Calculated properties

We ran DFT (PBEsol) on AgAlAs2P2 (C2, no. 5) and found that its formation enthalpy is -0.08 eV per atom.